Calculated properties

According to r2SCAN meta-GGA, an In₄LaNi(010) slab (space group Cmcm, orthorhombic) (alternative slab cut, spin polarization off) has a surface energy of 0.92 J/m2.
At the HSE06 hybrid DFT level, Li2MgS2 (space group P-3m1) shows a calculated least direct gap of 4.92 eV.
According to r2SCAN+rVV10, BCl₄K (space group P2₁, monoclinic) has a calculated least direct gap of 6.40 eV.
At the r2SCAN meta-GGA level, Ba2NiNbO6 (space group Fm-3m) shows a volume of 12.9 Å³/atom.
At the r2SCAN meta-GGA level, B₃O₆Y (space group Ibam, orthorhombic) shows a net magnetic moment of 0.00 μB/atom.
At the HSE06+D3 level, BiLiO₂ (space group P4/nmm, tetragonal) shows a formation energy of -1.48 eV/atom.
At the DFT (PBE) level, a NiTh(101) slab (space group Pnma, orthorhombic) (spin polarisation off) shows a surface energy of 1.28 J/m2.
At the r2SCAN+rVV10 level, a GePd₂SiTh(103) slab (space group I4mm, tetragonal) shows a surface energy of 1.54 J/m2.